Simulation summary

crystal	case	functional	mean B–Si distance over 4 neighbors of the defect B atom in a 64-site cell with one k-point [Å]	Li–B bond length at the defect (64-site supercell, single k-point) [Å]	net integrated spin magnetization [μ_B]
silicon	substitutional boron adjacent to lithium in an interstitial position, q = 0, C3v	r2SCAN	2.130	2.213	0